PtPd2Ga (P4/mmm)
functional: r2SCAN meta-GGA
lowest optical-branch frequency at the BZ center (negative for an imaginary mode): 98.84 cm-1

K2NaLiSSe (Pmm2)
functional: DFT-LDA
enthalpy of mixing ΔH_mix from the P4mm end members K2Li2SSe and K2Na2SSe: 27.75 meV per atom